{"formula": "the gas-phase dissociative electron attachment e⁻ + W(NtBu)(NMe2) → W(NtBu)⁻ + NMe2", "xc": "ωB97M-V//ωB97X-D3(BJ)", "remark": "not checked against measurements; a ground state's spin is unsure", "0 K thermochemical limit for the reaction [eV]": 2.77}
{"formula": "dissociative (e,2e) reaction of gas-phase TaCl3Br leading to neutral TaCl3 and the Br⁺ ion", "xc": "CCSD(T)//ωB97X-D3(BJ)", "remark": "not checked against measurements; includes a large, rough spin-orbit shift; a ground state's spin is unsure", "0 K thermochemical limit for the reaction [eV]": 15.27}
{"formula": "the gas-phase dissociative electron attachment e⁻ + HfCp(OH)2 → HfCp(OH) + OH⁻", "xc": "B2GP-PLYP-D3(BJ)//ωB97X-D3(BJ)", "remark": "not checked against measurements", "0 K thermochemical limit for the reaction [eV]": 3.85}
{"formula": "gas-phase dissociative ionization e⁻ + TiCp2Cl → TiCp2 + Cl⁺ + 2 e⁻", "xc": "r2SCAN-D4//ωB97X-D3(BJ)", "remark": "not checked against measurements", "0 K thermochemical limit for the reaction [eV]": 17.48}
{"formula": "gas-phase dissociative ionization e⁻ + ZnH(OSiMe3) → ZnH + OSiMe3⁺ (rearranged) + 2 e⁻", "xc": "ωB97M-V//ωB97X-D3(BJ)", "remark": "not checked against measurements", "0 K thermochemical limit for the reaction [eV]": 10.52}
{"formula": "the gas-phase dissociative ionization e⁻ + Fe(C4H6)(CO)2 → Fe(C4H6)(CO) + CO⁺ + 2 e⁻", "case": "ligand: butadiene", "xc": "r2SCAN-D4//ωB97X-D3(BJ)", "remark": "not checked against measurements; a ground state's spin is unsure", "0 K thermochemical limit for the reaction [eV]": 15.38}
{"formula": "gas-phase dissociative ionization e⁻ + SnMe3Cl → SnMe3 + Cl⁺ + 2 e⁻", "xc": "B2GP-PLYP-D3(BJ)//ωB97X-D3(BJ)", "remark": "not checked against measurements", "0 K thermochemical limit for the reaction [eV]": 17.13}
{"formula": "the gas-phase ion-pair formation e⁻ + SnHBr3 → SnBr3⁺ + H⁻ + e⁻", "xc": "CCSD(T)//ωB97X-D3(BJ)", "remark": "not checked against measurements", "0 K thermochemical limit for the reaction [eV]": 10.36}
{"formula": "gas-phase dissociative ionization e⁻ + hfac → CF3C(O)CHCO + CF3⁺ + 2 e⁻", "case": "parent molecule: the neutral radical of the hexafluoroacetylacetonato ligand", "xc": "ωB97M-V//ωB97X-D3(BJ)", "remark": "not checked against measurements", "0 K thermochemical limit for the reaction [eV]": 9.91}
{"formula": "gas-phase DEA channel Ir(SiH3) + e⁻ → Ir⁻ + SiH3", "xc": "PBE0-D3(BJ)//ωB97X-D3(BJ)", "remark": "not checked against measurements", "0 K thermochemical limit for the reaction [eV]": 1.61}
{"formula": "the gas-phase ion-pair formation e⁻ + MoO2Br2 → MoOBr2⁺ + O⁻ + e⁻", "xc": "CCSD(T)//ωB97X-D3(BJ)", "remark": "not checked against measurements; some of this molecule's thresholds have a large triples correction", "0 K thermochemical limit for the reaction [eV]": 13.70}
{"formula": "dissociative ionization of gas-phase GaH2(NH2) by electron impact to give GaH(NH2)⁺ + H + 2e⁻", "xc": "CCSD(T)//ωB97X-D3(BJ)", "remark": "not checked against measurements", "0 K thermochemical limit for the reaction [eV]": 10.32}